Simulation summary

free-standing slab model of the anatase (I41/amd) TiO₂ (112) surface containing 6 cation layers, adsorbate density 1 HCl/29 Å² on each face by LDA on r²SCAN+rVV10 geometries (remark: not checked against measurements; these methods wrongly put other TiO2 phases below rutile) => energy relative to the bulk rutile (P42/mnm) phase and free HCl at 0 K 46.9 meV per cation, energy of the crystal that it was cut from relative to the bulk rutile (P42/mnm) phase -35.8 meV per cation